r²SCAN with HSE06 band edges run on CuSi2P3 (space group Cc), interstitial Cu finished: number of singly occupied orbitals in the +1 charge state = 0.00, number of singly occupied orbitals in the 0 charge state = 1
r²SCAN with HSE06 band edges run on Hf3SiO8 (space group I-42m), N on O's site, site 8i at 0.2 0.2 0.42 finished: number of singly occupied orbitals in the +3 charge state = 0.00, number of singly occupied orbitals in the +2 charge state = 1, number of singly occupied orbitals in the +1 charge state = 0.00, number of singly occupied orbitals in the 0 charge state = 1, number of singly occupied orbitals in the -1 charge state = 0.00
r²SCAN+rVV10 with HSE06 band edges run on 2H-WSe2 (space group P63/mmc), interstitial Fe finished: number of singly occupied orbitals in the +1 charge state = 3, number of singly occupied orbitals in the 0 charge state = 2, number of singly occupied orbitals in the -1 charge state = 1
r²SCAN+rVV10 with HSE06 band edges run on Pd₃Rb₂Se₄ (space group Fddd), point defect v_Pd, site 8a: 0.12 0.12 0.12 finished: number of singly occupied orbitals in the +1 charge state = 1, number of singly occupied orbitals in the -1 charge state = 1, number of singly occupied orbitals in the -2 charge state = 0.00